Computed values

TeI4 [I41/amd], +0.75% uniaxial strain along [001] by r²SCAN+D3(BJ) -> strain averaged over the two transverse directions -0.200 %
TaW₄MoAs₆ [#156], +0.8% uniaxial deformation along [0001] by DFT (r2SCAN) -> strain averaged over the two transverse directions -0.475 %
MgAl₁₀O₁₆ [#160], -1.6% uniaxial deformation along [11̄00] by hybrid DFT (HSE06) -> strain averaged over the two transverse directions 0.420 %
Ta₂Ru₄CoNi [#123], -1% uniaxial deformation along [001] by DFT (r2SCAN) -> strain averaged over the two transverse directions 0.417 %
hexagonal tungsten disilicide, +1% uniaxial deformation along [0001] by DFT (r2SCAN) -> strain averaged over the two transverse directions -0.272 %
ordered Zn₀.₅Cd₀.₅Te [#115], +3% uniaxial deformation along [110] by DFT (r2SCAN) -> strain averaged over the two transverse directions -1.097 %
LaYSbBi [R3m], +1% uniaxial strain along [11-20] by DFT (r2SCAN) -> strain averaged over the two transverse directions -0.290 %
Hf3B2N [P-3m1], +2.4% uniaxial strain along [0001] by DFT (r2SCAN) -> strain averaged over the two transverse directions -0.578 %
W₂TiS₂Se₄ [#156], -2.4% uniaxial deformation along [112̄0] by r²SCAN+D3(BJ) -> strain averaged over the two transverse directions 0.426 %
Ir₂Rh₃Ag [#156], -1.5% uniaxial deformation along [0001] by DFT (r2SCAN) -> strain averaged over the two transverse directions 0.438 %
Hf₄NbS₈Te₂ [#156], +2% uniaxial deformation along [112̄0] by r²SCAN+rVV10 -> strain averaged over the two transverse directions -0.386 %
calcite-type FeBO3 [R-3c], -2% uniaxial strain along [0001] by DFT (r2SCAN) -> strain averaged over the two transverse directions 0.421 %
gadolinium ditelluride [#129], +1% uniaxial deformation along [001] by DFT (PBEsol) -> strain averaged over the two transverse directions -0.199 %
UCoP₂ [#129], +1% uniaxial deformation along [001] by DFT (PBEsol) -> strain averaged over the two transverse directions -0.319 %
YRh₂P₂ [#129], -2% uniaxial deformation along [001] by DFT (r2SCAN) -> strain averaged over the two transverse directions 0.729 %
Sn2ZrS3Te3 [P3m1], +0.8% uniaxial strain along [11-20] by r²SCAN+rVV10 -> strain averaged over the two transverse directions -0.218 %
TlGaSSe [#156], +1.5% uniaxial deformation along [11̄00] by HSE06+D3 -> strain averaged over the two transverse directions -0.427 %
VSn4Te10 [P-3m1], -3% uniaxial strain along [11-20] by rVV10 -> strain averaged over the two transverse directions 1.861 %
Co2Pt3Ni2 [I4mm], -1.2% uniaxial strain along [110] by DFT (r2SCAN) -> strain averaged over the two transverse directions 0.473 %
rhombohedral tungsten disulfide, +0.5% uniaxial deformation along [11̄00] by HSE06+D3 -> strain averaged over the two transverse directions -0.112 %
Ir₄Rh₅Ni [#123], -1.5% uniaxial deformation along [001] by DFT (r2SCAN) -> strain averaged over the two transverse directions 0.478 %
YPd6Sb [P4/mmm], +2.4% uniaxial strain along [001] by DFT (r2SCAN) -> strain averaged over the two transverse directions -0.831 %
HfNbPtS₆ [#156], +1% uniaxial deformation along [112̄0] by r²SCAN+D3(BJ) -> strain averaged over the two transverse directions -0.257 %
ordered Si₀.₅Sn₀.₅ [#164], -1% uniaxial deformation along [112̄0] by hybrid DFT (HSE06) -> strain averaged over the two transverse directions 0.205 %
Cs₂LiVI₆ [#164], +2% uniaxial deformation along [0001] by DFT (r2SCAN) -> strain averaged over the two transverse directions -0.171 %
famatinite Cu₃SbS₄ [#121], -0.8% uniaxial deformation along [110] by DFT (r2SCAN) -> strain averaged over the two transverse directions 0.257 %
Pb2CoTeO6 [R-3], +1.2% uniaxial strain along [0001] by hybrid DFT (HSE06) -> strain averaged over the two transverse directions -0.373 %
LaZn₃Al [#107], -0.8% uniaxial deformation along [110] by DFT (r2SCAN) -> strain averaged over the two transverse directions 0.225 %
FePt₂Ga [#139], +1% uniaxial deformation along [001] by DFT (PBEsol) -> strain averaged over the two transverse directions -0.346 %
rhodochrosite (manganese carbonate) [#167], +1% uniaxial deformation along [0001] by DFT (r2SCAN) -> strain averaged over the two transverse directions -0.239 %
NbMo₂S₃Se₃ [#156], -0.5% uniaxial deformation along [11̄00] by r²SCAN+D3(BJ) -> strain averaged over the two transverse directions 0.116 %
TiVO₄ [#109], +2% uniaxial deformation along [100] by DFT (r2SCAN) (remark: doubtful: the reference from which the result counts may be unsound) -> strain averaged over the two transverse directions -0.321 %